Computed values

a free-standing (112) film of 3 cation layers cut from anatase (I41/amd) TiO2, bare by one-shot HSE06 on r²SCAN+rVV10 orbitals and geometries (remark: not checked against measurements; these methods wrongly put other TiO2 phases below rutile) → formation energy from the bulk rutile polymorph (P42/mnm) 410.6 meV per cation, excess energy of the underlying bulk polymorph over bulk rutile (P42/mnm) -90.5 meV per cation